{"formula": "HfGeS(100) surface", "sg": "P4/nmm", "case": "7.2 Å film", "xc": "PBEsol", "remark": "doubtful", "density of states within about 0.2 eV of the Fermi level [states/eV per atom]": 0.079}
{"formula": "CaInAlF6", "sg": "P312", "case": "neutral Cu interstitial (Cu_i), 27-atom cell, from the pure elements", "xc": "r2SCAN", "defect formation energy [eV]": 2.81}
{"formula": "VHf4TaC6", "sg": "P1", "case": "neutral vanadium antisite on the Hf site (site 3 of 4), 36-atom cell", "xc": "r2SCAN", "density of states within about 0.4 eV of the Fermi level [states/eV per atom]": 0.324}
{"formula": "Mn2GeO4", "case": "(010)-oriented slab, about 14 Å thick, with Mg for the outermost Mn", "xc": "r2SCAN", "largest spin moment on one atom [μB]": 4.316}